Computed values

Task: estimate the PBEsol (partly with r²SCAN force constants) + T-matrix and Boltzmann transport result for As in an interstitial position in 3C-SiC (charge state +5, free-carrier scattering neglected, defect concentration 1 × 10²⁰ cm⁻³, T = 300 K, RTA) (remark: the same calculation in r2SCAN missed its lab check on dopants that give free carriers; the defect's scattering is probably a little low; may not be converged in the phonon mesh).
Answer: frequency below which phonons carry 50% of the heat 1.8 THz and phonon mean free path at 50% cumulative thermal conductivity 3000 nm